tetragonal VCuZn2 [P4/mmm] was studied in r²SCAN, where its absorption of a small sphere in water (400 to 700 nm) equals 12 μm²/μm³ and its absorption of a small sphere in water (700 to 1350 nm) equals 5.6 μm²/μm³.
Rb6Be8O11 [P-1] was studied in r²SCAN, where its electron density of states mass equals 0.51 m_e, its effective density of conduction states at 300 K equals 9.2e+18 per cm³, its distance to the next conduction band equals 1.53 eV, its hole mass equals 10 m_e, its hole density of states mass equals 10 m_e and its effective density of valence states at 300 K equals 8.5e+20 per cm³.
Within HSE, monoclinic KCu2Sc3Se6 [C2/m] is found to have a calculated band gap of 1.51 eV.
orthorhombic BaAuGa2Si [Imm2] was studied in r²SCAN, where its states at the Fermi level equals 0.34 per eV per atom.
Within r²SCAN, rhombohedral Na6OsO6 [R-3] is found to have an elastic constant (C11) of 117 GPa, an elastic constant (C12) of 29.8 GPa, an elastic constant (C13) of 34.8 GPa, an elastic constant (C33) of 50.3 GPa, an elastic constant (C44) of 46.5 GPa and an elastic constant (C14) of 9.2 GPa.
hexagonal Ba5Mn3O12Cl [P63/m] was studied in r2SCAN+U, where its electrons per atom (filled shells, Ba 5p) equals 5.9, its band centre from the valence band top (filled shells, Ba 5p) equals -11.18 eV, its electrons per atom (filled shells, Mn 3d) equals 4.8, its band centre from the valence band top (filled shells, Mn 3d) equals -4.30 eV, its electrons per atom (filled shells, Cl 3p) equals 5.8 and its band centre from the valence band top (filled shells, Cl 3p) equals -2.78 eV.
hexagonal ErCdGa [P-62m] was studied in r²SCAN, where its bulk modulus equals 78 GPa.
Ba4Mn3O10 [Cmce] was studied in HSE, where its calculated band gap equals 3.65 eV.
orthorhombic BaCdGeS4 [Fdd2] was studied in r2SCAN+rVV10, where its electron density of states mass equals 1.5 m_e, its effective density of conduction states at 300 K equals 4.4e+19 per cm³, its distance to the next conduction band equals 0.18 eV, its hole mass equals 3.6 m_e, its hole density of states mass equals 6.9 m_e and its effective density of valence states at 300 K equals 4.5e+20 per cm³.
Within r²SCAN, Pt8Zn2Si [C2/m] is found to have a unscreened plasma energy of free electrons of 4.27 eV, a least unscreened plasma energy over polarisations of 3.58 eV, a plasmonic quality −ε1/ε2 at 633 nm of 0.29, a sunlight absorbed by an opaque piece of 34 %, a daylight through a 10 nm film of 21 % and a width of hyperbolic range of 0.00 eV.
monoclinic Tl2BaMoCl8 [P2/m] was studied in r2SCAN+U+rVV10, where its electron mass (normal to the ab plane) equals 1.3 m_e, its electron mass (along b) equals 2.5 m_e and its electron mass (along a) equals 4.0 m_e.
RbCrF6 [R-3] was studied in r2SCAN+U shifted to the HSE06 gap, where its refractive index at long wavelengths equals 1.67, its electronic permittivity equals 2.79, its refractive index at 589 nm equals 1.72, its birefringence at long wavelengths equals 0.008, its birefringence at 589 nm equals 0.010 and its Abbe number equals 18.
Within r²SCAN, rhombohedral Zr6IrZn [R-3] is found to have an absorption of a small sphere in water (400 to 700 nm) of 15 μm²/μm³ and an absorption of a small sphere in water (700 to 1350 nm) of 3.9 μm²/μm³.
rhombohedral Na3Y3NpS8 [R-3m] was studied in r²SCAN, where its nearest neighbours (Np–S) equals 2.70 Å, its nearest neighbours (Y–S) equals 2.75 Å and its nearest neighbours (Na–S) equals 2.93 Å.
monoclinic NiIr5 [Cm] was studied in r²SCAN, where its energy of formation equals 0.07 eV per atom.
Within r2SCAN+rVV10 shifted to the HSE06 gap, monoclinic C6H13O3P [P21/m] is found to have a refractive index at long wavelengths of 1.58, an electronic permittivity of 2.51, a refractive index at 589 nm of 1.60, a birefringence at long wavelengths of 0.023, a birefringence at 589 nm of 0.023 and a Abbe number of 73.
Within r²SCAN, tetragonal LaPd6Te2 [I4mm] is found to have a plasma frequency of 3.03 eV, a rms Fermi velocity of 4.28 ×10⁵ m/s, a resistivity times mean free path of 24.4 ×10⁻¹⁶ Ω m², a lowest plasma frequency of 2.55 eV, a highest plasma frequency of 3.24 eV and a resistivity times mean free path along best axis of 21.0 ×10⁻¹⁶ Ω m².
Within r²SCAN, cubic TiCo4Sn [F-43m] is found to have a volume of 13.1 Å³ per atom.
hexagonal Zr6MnGe2 [P-62m] was studied in r²SCAN, where its states at the Fermi level per eV per atom of its element (Zr 4d) equals 1.01, its states at the Fermi level per eV per atom of its element (Mn 3d) equals 0.48, its states at the Fermi level per eV per atom of its element (Ge 4s) equals 0.008 and its states at the Fermi level per eV per atom of its element (Ge 4p) equals 0.14.
Within r2SCAN+rVV10 shifted to the HSE06 gap, monoclinic Ca4AsSe2I [P2/m] is found to have a refractive index at 589 nm (along b) of 2.58, a refractive index at 589 nm (at 52° from a) of 2.60 and a refractive index at 589 nm (at 34° from c) of 2.77.
monoclinic TaNbO5 [P21/c] was studied in r²SCAN, where its hole mass (along b) equals 1.8 m_e, its hole mass (along c) equals 7.0 m_e and its hole mass (normal to the bc plane) equals 22 m_e.
Within r2SCAN+rVV10, orthorhombic Te6O11Br2 [Cmcm] is found to have a mean Bader charge (Te) of 2.43 e, a mean Bader charge (Br) of -0.60 e and a mean Bader charge (O) of -1.22 e.
Within r2SCAN+rVV10, orthorhombic HfSe5 [Cmcm] is found to have a shear modulus of 15.4 GPa, a Young's modulus of 39.7 GPa, a Poisson ratio of 0.29, a density of 6.10 g/cm³, a hydrostatic bulk modulus of 25.4 GPa and a universal anisotropy index of 12.
orthorhombic La2YTaO7 [Cmcm] was studied in r²SCAN, where its cohesive energy with spin-orbit coupling equals 7.17 eV/atom.